## zinc-blende GaAs, Pt_i
DD-RSH-CAM results
remark: this charge state isn't settled
distance from the Pt atom to its nearest neighbour, As (charge +2): 2.45 Å

## CuAu-ordered AlGaAs2 in #115, Pt_Ga, atomically ordered alloy
DD-RSH-CAM results
distance from the Pt atom to its nearest neighbour, As (charge -1): 2.43 Å
displacement of the Pt atom from the lattice site (charge -1): 0.11 Å
distance from the Pt atom to its nearest neighbour, As (charge -2): 2.43 Å
displacement of the Pt atom from the lattice site (charge -2): 0.08 Å